Calculated properties

WMoS₃Te in P3m1, -3% biaxial strain parallel to (0001) by HSE06@PBE => theoretical smallest direct gap 1.557 eV